r²SCAN+rVV10 predicts that the band of the bend of OH bonded to Si (mixed with the Si-O stretch of OH bonded to Si; 3 modes per cell) at the reacting site after the step O-HfCl3* + O → O-HfOCl2* + Cl (earlier: HfCl4 binds at O-H and loses Cl as HCl) on hydroxylated α-cristobalite SiO₂(101) (single silanols, 4.9 OH/nm²) (1.6 nm² supercell) (remark: such values missed their lab check in r2SCAN+rVV10; the product may have lower forms) has a harmonic wavenumber (intensity-weighted mean) of 911 cm-1.